DFT results

B2GP-PLYP-D3(BJ)//ωB97X-D3(BJ) run on the gas-phase ion-pair formation e⁻ + WCl3(OH) → WCl2(OH)⁺ + Cl⁻ + e⁻ (remark: not checked against measurements; a ground state's spin is unsure) finished: thermochemical threshold energy at 0 K = 7.89 eV